Simulation summary

When trigonal LaMgSi$_{2}$Zn$_{2}$ (P$\bar{3}$m1) is calculated with DFT-r2SCAN, the nearest neighbours (Zn–Si) is 2.50 Å, the nearest neighbours (Mg–Zn) is 2.81 Å and the nearest neighbours (La–Si) is 3.18 Å.

We ran DFT-HSE06 on tetragonal Br$_{3}$IRb$_{4}$ (I4/mmm) and found that its theoretical least direct gap is 5.21 eV, its theoretical band gap with spin-orbit coupling is 4.92 eV and its theoretical least direct gap with spin-orbit coupling is 4.92 eV.

We ran r2SCAN+rVV10 on monoclinic NbTe$_{4}$Ti (P2/m) and found that its reflectance (450 nm) is 35 %, its reflectance (550 nm) is 35 %, its reflectance (633 nm) is 35 % and its reflectance (650 nm) is 37 %.

We ran DFT-r2SCAN on tetragonal MoSiZr (I4/mmm) and found that its plasma frequency is 4.42 eV, its rms Fermi velocity is 5.30 ×10⁵ m/s, its resistivity times mean free path is 14.2 ×10⁻¹⁶ Ω m², its lowest plasma frequency is 4.41 eV, its highest plasma frequency is 4.43 eV and its resistivity times mean free path along best axis is 13.9 ×10⁻¹⁶ Ω m².

When monoclinic Ba$_{2}$Pd$_{6}$SnZn (C2/m) is calculated with DFT-r2SCAN, the states at the Fermi level is 0.29 per eV per atom.

When tetragonal Ca$_{2}$Cl$_{7}$Fr$_{3}$ (I4/mmm) is calculated with r2SCAN+rVV10, the electron density of states mass is 0.42 m_e, the effective density of conduction states at 300 K is 6.9e+18 per cm³, the distance to the next conduction band is 0.46 eV, the hole mass is 7.8 m_e, the hole density of states mass is 11 m_e and the effective density of valence states at 300 K is 9.1e+20 per cm³.

We ran r2SCAN+rVV10 on the 121Sb Mössbauer spectrum of trigonal KPt$_{2}$Sb$_{2}$Th (P$\bar{3}$m1) and found that its isomer shift against InSb (Sb) is 1.14 mm/s, its quadrupole coupling (Sb) is 6.50 mm/s, its field gradient Vzz (Sb) is -14.8 ×10²¹ V/m² and its field gradient's asymmetry (Sb) is 0.00.

We ran DFT-r2SCAN on orthorhombic Ni$_{3}$Sc$_{2}$ (Immm) and found that its interband ε2 (0.5 eV) is 53, its interband ε2 (0.75 eV) is 36, its interband ε2 (1 eV) is 28, its interband ε2 (1.25 eV) is 29, its interband ε2 (1.5 eV) is 30 and its interband ε2 (2 eV) is 23.

We ran DFT-r2SCAN on rhombohedral BiLa$_{3}$O$_{6}$ (R$\bar{3}$) and found that its hole mass (in the ab plane) is 4.2 m_e and its hole mass (along c) is 2.2 m_e.

We ran r2SCAN + spin-orbit coupling on monoclinic CsSnTe$_{3}$Y (P2$_{1}$/m) and found that its valence spin splitting is 0.00 meV, its valence spin splitting coefficient α is 0.00 eV Å, its conduction spin splitting is 0.00 meV and its conduction spin splitting coefficient α is 0.00 eV Å.

When hexagonal Ca$_{4}$H$_{14}$Mg$_{3}$ (P$\bar{6}$2m) is calculated with DFT-r2SCAN, the mean Bader charge (Ca) is 1.49 e, the mean Bader charge (Mg) is 1.68 e and the mean Bader charge (H) is -0.79 e.

We ran DFT-r2SCAN on tetragonal IrRuY$_{2}$ (P4/mmm) and found that its electrons per atom (filled shells, Y 4d) is 2.1, its band centre from the Fermi level (filled shells, Y 4d) is -2.17 eV, its electrons per atom (filled shells, Ru 4d) is 7.5, its band centre from the Fermi level (filled shells, Ru 4d) is -1.39 eV, its electrons per atom (filled shells, Ir 5d) is 8.1 and its band centre from the Fermi level (filled shells, Ir 5d) is -2.40 eV.

We ran DFT-r2SCAN on tetragonal N$_{2}$ScY (P4/mmm) and found that its energy above hull is 97 meV/atom, its cohesive energy is 6.40 eV/atom and its density is 5.12 g/cm³.

When monoclinic K$_{2}$NpPuTe$_{4}$ (P2/m) is calculated with DFT-HSE06, the theoretical least direct gap is 1.72 eV.

When tetragonal BiOSbSr$_{4}$ (I4mm) is calculated with r2SCAN+rVV10 shifted to the HSE06 gap, the refractive index at long wavelengths is 2.76, the electronic permittivity is 7.63, the refractive index at 589 nm is 3.30, the birefringence at long wavelengths is 0.074, the birefringence at 589 nm is 0.120 and the onset of direct absorption at 1 per μm is 1.66 eV.

When orthorhombic Co$_{6}$Mn$_{6}$Y (Immm) is calculated with DFT-r2SCAN, the electrons per atom (filled shells, Y 4d) is 2.4, the band centre from the Fermi level (filled shells, Y 4d) is -2.61 eV, the electrons per atom (filled shells, Mn 3d) is 5.6, the band centre from the Fermi level (filled shells, Mn 3d) is -2.95 eV, the electrons per atom (filled shells, Co 3d) is 7.8 and the band centre from the Fermi level (filled shells, Co 3d) is -2.41 eV.

We ran DFT-r2SCAN on LaAu2Sn2 (I4/mmm) and found that its width of hyperbolic range is 0.29 eV and its mean interband ε2 from 800 to 2500 nm is 25.

When rhombohedral AlSeSi (R$\bar{3}$m) is calculated with r2SCAN+rVV10, the field gradient Vzz (Al) is -3.30 ×10²¹ V/m², the field gradient's asymmetry (Al) is 0.00, the quadrupole coupling size (Al) is 11.7 MHz, the highest NQR line (Al) is 3.51 MHz, the field gradient Vzz (Si) is -0.98 ×10²¹ V/m² and the field gradient's asymmetry (Si) is 0.00.

When orthorhombic InP$_{3}$Sr$_{3}$ (Cmce) is calculated with r2SCAN+rVV10, the hole mass (along c) is 0.43 m_e, the hole mass (along a) is 1.2 m_e and the hole mass (along b) is 1.9 m_e.

When SrCaZnSbAs (Cmc21) is calculated with r2SCAN+rVV10, the electron density of states mass is 0.17 m_e, the effective density of conduction states at 300 K is 1.7e+18 per cm³, the distance to the next conduction band is 0.47 eV, the hole mass is 0.54 m_e, the hole density of states mass is 0.90 m_e and the effective density of valence states at 300 K is 2.1e+19 per cm³.

When LuAc2SbO7 (Imma) is calculated with DFT-r2SCAN, the electrons per atom (filled shells, Lu 5d) is 1.1, the band centre from the valence band top (filled shells, Lu 5d) is -2.42 eV, the electrons per atom (filled shells, Lu 4f) is 14, the band centre from the valence band top (filled shells, Lu 4f) is -1.72 eV, the electrons per atom (filled shells, Ac 6d) is 1.0 and the band centre from the valence band top (filled shells, Ac 6d) is -2.60 eV.

When tetragonal La$_{2}$RhSn$_{8}$ (P4/mmm) is calculated with DFT-r2SCAN, the states at the Fermi level is 0.32 per eV per atom.

We ran r2SCAN+rVV10 shifted to the HSE06 gap on CsAgYCl5 (C2/c) and found that its onset of direct absorption at 1 per μm is 5.09 eV, its theoretical onset above band gap is 0.29 eV, its onset of direct absorption at 10 per μm is 5.63 eV, its direct absorption at 589 nm is 0.00 per μm and its efficiency of an ideal solar cell 0.5 μm thick by direct absorption is 0.0 %.

We ran r2SCAN+rVV10 on triclinic C$_{12}$H$_{18}$Cd$_{3}$N$_{12}$O$_{2}$S$_{4}$ (P$\bar{1}$) and found that its electron density of states mass is 2.1 m_e, its effective density of conduction states at 300 K is 7.4e+19 per cm³, its distance to the next conduction band is 0.10 eV, its hole mass is 5.7 m_e, its hole density of states mass is 5.2 m_e and its effective density of valence states at 300 K is 2.9e+20 per cm³.

When Cs3Zr2I9 (P63/mmc) is calculated with r2SCAN+rVV10, the energy above hull is 0.0 meV/atom, the cohesive energy is 3.39 eV/atom, the density is 4.84 g/cm³ and the formation energy with spin-orbit coupling is -1.418 eV/atom.

When orthorhombic LaNi$_{4}$Zn (Cmmm) is calculated with DFT-r2SCAN, the states at the Fermi level is 0.64 per eV per atom.

We ran DFT-r2SCAN on cubic NbTa$_{3}$ (Fm$\bar{3}$m) and found that its reflectance (450 nm) is 45 %, its reflectance (550 nm) is 39 %, its reflectance (633 nm) is 50 % and its reflectance (650 nm) is 55 %.

We ran DFT-r2SCAN on trigonal IrMgSiZn (P$\bar{3}$m1) and found that its wavelength (dip in reflectance) is 460 nm and its reflectance (dip in reflectance) is 42 %.

We ran r2SCAN+rVV10 on monoclinic CeS$_{4}$Tl$_{2}$Y (P2/m) and found that its sizes of spin moments (with spin-orbit coupling, Ce) is 0.97 μB and its net spin moment (with spin-orbit coupling) is 0.99 μB per formula unit.

We ran r2SCAN+rVV10 on monoclinic Cl$_{3}$H$_{9}$N$_{3}$Rh (P2$_{1}$/m) and found that its nearest neighbours (N–H) is 1.02 Å, its nearest neighbours (Rh–N) is 2.05 Å and its nearest neighbours (Rh–Cl) is 2.37 Å.

When monoclinic La$_{6}$PSb$_{2}$Se$_{3}$ (C2/m) is calculated with r2SCAN+rVV10, the interband ε2 (0.5 eV) is 21, the interband ε2 (0.75 eV) is 5.2, the interband ε2 (1 eV) is 2.0, the interband ε2 (1.25 eV) is 1.1, the interband ε2 (1.5 eV) is 0.78 and the interband ε2 (2 eV) is 3.8.

When hexagonal Mg$_{2}$NSn (P6$_{3}$/mmc) is calculated with DFT-r2SCAN, the width of hyperbolic range is 1.38 eV and the mean interband ε2 from 800 to 2500 nm is 7.3.